Computed values

Our DFT code and PySCF (periodic CASCI) gives Cs2NaInCl6:Mo³⁺ at 2 GPa a ⁴A_2 → ²E transition energy of 1.167 eV, a Stokes shift of the ⁴T_2 emission of 0.566 eV and an energy of the emitted photon of 1.167 eV.